DFT results

We ran r2SCAN+D3 on PNH3Br3 (Cm) and found that its density is 3.03 g/cm^3.
We ran r2SCAN+D4 on rhombohedral SiNH7 (R3m) and found that its density is 0.87 g/cm^3.
When orthorhombic Mn3Cs2S4 (Ibam) is calculated with r²SCAN, the density is 3.89 g/cm^3, the energy relative to the most stable decomposition products is -86 meV atom⁻¹ and the cohesive energy is 3.87 eV/atom. As measured, it has a density of 3.86 g/cm³ (orthorhombic, single crystal, X-ray).
When tetragonal V2AlO4 (I41/amd) is calculated with r2SCAN+U, the density is 4.53 g/cm^3 and the energy relative to the most stable decomposition products is -49 meV atom⁻¹.
We ran r²SCAN on tetragonal RhNa2P (P4/nmm) and found that its density is 3.20 g/cm^3, its energy relative to the most stable decomposition products is 41 meV atom⁻¹, its cohesive energy is 3.26 eV/atom and its density of states at the Fermi energy is 0.37 per eV per atom.
When orthorhombic InBi2O3I3 (Pmmn) is calculated with r2SCAN+rVV10, the density is 7.25 g/cm^3, the energy relative to the most stable decomposition products is 43 meV atom⁻¹ and the cohesive energy is 3.44 eV/atom.
We ran r2SCAN+U+rVV10 on AgPdMoCl6 (P21212) and found that its density is 4.32 g/cm^3 and its energy relative to the most stable decomposition products is 59 meV atom⁻¹.
When delafossite CuLaO2 is calculated with r²SCAN, the density is 5.38 g/cm^3, the energy relative to the most stable decomposition products is 19 meV atom⁻¹ and the cohesive energy is 5.87 eV/atom.
We ran r2SCAN+U on orthorhombic Mn3Sr4O10 (Cmce) and found that its density is 5.24 g/cm^3 and its energy relative to the most stable decomposition products is 4 meV atom⁻¹.
We ran r²SCAN on rhombohedral InYTe2 (R-3m) and found that its density is 5.59 g/cm^3, its energy relative to the most stable decomposition products is 22 meV atom⁻¹ and its cohesive energy is 3.92 eV/atom.
We ran r²SCAN on orthorhombic SnMgYb (Pnma) and found that its density is 6.73 g/cm^3, its energy relative to the most stable decomposition products is 14 meV atom⁻¹, its cohesive energy is 2.95 eV/atom and its density of states at the Fermi energy is 0.62 per eV per atom.
When rhombohedral AlU2C2 (R-3m) is calculated with r²SCAN, the density is 12.15 g/cm^3, the cohesive energy is 6.22 eV/atom and the density of states at the Fermi energy is 0.765 per eV per atom.